First-principles data

Q: What does r²SCAN+rVV10//rev-vdW-DF2 give for the reaction CH3C(CH3)CHC(CH3)CH3* → Hdmpd* + H* on Ru(0001) (Hdmpd: 2,4-dimethyl-1,3-pentadiene) (remark: not checked against measurements)?
A: The reaction energy for separately adsorbed reactants and products is -0.61 eV.

Q: What does optB88-vdW//rev-vdW-DF2 give for the dissociation step *Zn(C$_2$H$_5$)F → *ZnF + *C$_2$H$_5$ on the (110) facet of Mo (remark: this method puts whole depositions too far uphill)?
A: The reaction energy for separately adsorbed reactants and products is -0.83 eV.